DFT results

At the PBEsol level, Ti7InN2 (titanium indium nitride) [Fm-3m] (remark: without LO-TO splitting) shows a top zone-centre optical mode of 616 cm-1.

At the PET-OMAD-S (machine-learned potential) level, CsKMgPb [P21/m] shows a V/N of 42.9 Å3/atom.